First-principles data

formula; space group; theory; result; experimental value
K3In4Bi4; C2/m; r2SCAN+rVV10; "calculated density 5.88 g cm⁻³; cohesion energy 2.46 eV per atom; total density of states (TDOS) at EF 0.195 per eV per atom"; -
CuHg2BS4; I-4; r2SCAN+rVV10; "calculated density 6.61 g cm⁻³; energy relative to competing phases 33 meV atom⁻¹; cohesion energy 3.35 eV per atom"; -
Ni2ZnSi2; P-3m1; r2SCAN meta-GGA; "calculated density 6.36 g cm⁻³; energy relative to competing phases 19 meV atom⁻¹; total density of states (TDOS) at EF 0.22 per eV per atom"; -
CuNi2O4; Fd-3m; r2SCAN meta-GGA; "calculated density 6.09 g cm⁻³; energy relative to competing phases -15 meV atom⁻¹; cohesion energy 4.51 eV per atom; total density of states (TDOS) at EF 0.62 per eV per atom"; -
CrFe11Si4; P4mm; r2SCAN meta-GGA; "calculated density 7.22 g cm⁻³; cohesion energy 4.74 eV per atom; total density of states (TDOS) at EF 0.577 per eV per atom"; -
Na3GeTaSi3O12; Cc; r2SCAN meta-GGA; "calculated density 4.09 g cm⁻³; energy relative to competing phases 39 meV atom⁻¹; cohesion energy 5.81 eV per atom"; -
Sr14Nb6O29; P1; r2SCAN+rVV10; "calculated density 5.23 g cm⁻³; energy relative to competing phases 0 meV atom⁻¹; cohesion energy 6.29 eV per atom"; -
SbO2(OH); P21/c; r2SCAN meta-GGA; "calculated density 5.00 g cm⁻³; energy relative to competing phases 7 meV atom⁻¹; cohesion energy 3.98 eV per atom"; -
Ti3Se; Cmcm; r2SCAN meta-GGA; "calculated density 5.67 g cm⁻³; energy relative to competing phases 3 meV atom⁻¹; cohesion energy 4.85 eV per atom; total density of states (TDOS) at EF 0.66 per eV per atom"; -
ordered Mg0.8Hg0.2S; Cmc21; r2SCAN meta-GGA; "calculated density 3.26 g cm⁻³; energy relative to competing phases 28 meV atom⁻¹; cohesion energy 3.57 eV per atom"; -
ScP5O14; Pnma; r2SCAN meta-GGA; "calculated density 2.94 g cm⁻³; energy relative to competing phases 26 meV atom⁻¹; cohesion energy 5.50 eV per atom"; -
PdAuSb2; P-3m1; r2SCAN meta-GGA; "calculated density 10.21 g cm⁻³; energy relative to competing phases 28 meV atom⁻¹; cohesion energy 3.38 eV per atom; total density of states (TDOS) at EF 0.39 per eV per atom"; -
MgHfPd; P4/nmm; r2SCAN meta-GGA; "calculated density 9.29 g cm⁻³; energy relative to competing phases -16 meV atom⁻¹; cohesion energy 4.60 eV per atom; total density of states (TDOS) at EF 0.52 per eV per atom"; -
CsHgBr3; P3121; r2SCAN+rVV10; "calculated density 5.28 g cm⁻³; energy relative to competing phases -9 meV atom⁻¹; cohesion energy 2.36 eV per atom"; -
RbGaI3; P21/c; r2SCAN meta-GGA; "calculated density 3.94 g cm⁻³; energy relative to competing phases -35 meV atom⁻¹; cohesion energy 2.56 eV per atom"; -
Cd2AsI; I-42d; r2SCAN+rVV10; "calculated density 5.32 g cm⁻³; energy relative to competing phases 21 meV atom⁻¹; cohesion energy 2.14 eV per atom"; -
KMgAsO4; R-3; r2SCAN meta-GGA; "calculated density 3.22 g cm⁻³; energy relative to competing phases -50 meV atom⁻¹; cohesion energy 4.55 eV per atom"; -
GaS; R-3m; r2SCAN+D4; "calculated density 3.90 g cm⁻³; energy relative to competing phases 5 meV atom⁻¹"; GaS (P63/mmc): density = 3.86 g/cm³ (298 K)
K3Ag3P2; R-3m; r2SCAN+rVV10; "calculated density 4.06 g cm⁻³; energy relative to competing phases -29 meV atom⁻¹; cohesion energy 2.81 eV per atom"; -
TbMn4Si2; P42/mnm; r2SCAN meta-GGA; "calculated density 6.43 g cm⁻³; energy relative to competing phases -30 meV atom⁻¹; total density of states (TDOS) at EF 0.49 per eV per atom"; -
Ce3Al; P63/mmc; r2SCAN meta-GGA; "calculated density 7.03 g cm⁻³; energy relative to competing phases 17 meV atom⁻¹; cohesion energy 4.09 eV per atom; total density of states (TDOS) at EF 1.79 per eV per atom"; density = 6.342 g/cm³ (hexagonal, X-ray density)
Tb3Sb2Te; C2/c; r2SCAN+rVV10; "calculated density 7.99 g cm⁻³; energy relative to competing phases -6 meV atom⁻¹; total density of states (TDOS) at EF 0.30 per eV per atom"; -
Ag3ZnIn; P213; r2SCAN meta-GGA; "calculated density 9.42 g cm⁻³; energy relative to competing phases 53 meV atom⁻¹; cohesion energy 2.50 eV per atom; total density of states (TDOS) at EF 0.28 per eV per atom"; -
Al3Bi2Te; I4/mmm; r2SCAN+rVV10; "calculated density 6.84 g cm⁻³; energy relative to competing phases 199 meV atom⁻¹; cohesion energy 3.08 eV per atom; total density of states (TDOS) at EF 0.36 per eV per atom"; -
Y5Ir4Si10; P4/mbm; r2SCAN meta-GGA; "calculated density 7.32 g cm⁻³; energy relative to competing phases 26 meV atom⁻¹; cohesion energy 5.99 eV per atom; total density of states (TDOS) at EF 0.36 per eV per atom"; -
MgCoNi; Imma; r2SCAN meta-GGA; "calculated density 5.98 g cm⁻³; energy relative to competing phases 28 meV atom⁻¹; cohesion energy 3.75 eV per atom; total density of states (TDOS) at EF 0.52 per eV per atom"; -
PbTm2S4; Pnma; HSE06 hybrid DFT; "calculated density 6.70 g cm⁻³; energy relative to competing phases -3 meV atom⁻¹"; -
SrSb2O(BO3)2; P63/m; r2SCAN+rVV10; "calculated density 4.95 g cm⁻³; energy relative to competing phases 65 meV atom⁻¹; cohesion energy 5.62 eV per atom"; -
antiperovskite Co3InN; -; r2SCAN meta-GGA; "calculated density 9.10 g cm⁻³; energy relative to competing phases 41 meV atom⁻¹; cohesion energy 4.27 eV per atom; total density of states (TDOS) at EF 0.31 per eV per atom"; -
TlInS2-III; P63/mmc; r2SCAN+rVV10; "calculated density 6.71 g cm⁻³; energy relative to competing phases -30 meV atom⁻¹; cohesion energy 3.50 eV per atom"; -
Nb3GaC; Cmcm; r2SCAN meta-GGA; "calculated density 8.05 g cm⁻³; energy relative to competing phases -26 meV atom⁻¹; cohesion energy 6.53 eV per atom; total density of states (TDOS) at EF 0.46 per eV per atom"; -
Y6CN2; C2/m; r2SCAN meta-GGA; "calculated density 4.84 g cm⁻³; energy relative to competing phases 38 meV atom⁻¹; cohesion energy 5.63 eV per atom; total density of states (TDOS) at EF 0.48 per eV per atom"; -